We ran r²SCAN on LiBiTe2 (R-3m) (temperature: 300, doping: 20) and found that its n-type Fermi surface complexity factor Nv*K* at 10²⁰ cm⁻³ and 300 K is 1.6, its n-type PF_best/PF_worst at room temperature and the optimal doping for the best axis is 200.2, its p-type Fermi surface complexity factor Nv*K* at 10²⁰ cm⁻³ and 300 K is 4.1 and its p-type PF_best/PF_worst at room temperature and the optimal doping for the best axis is 1.3.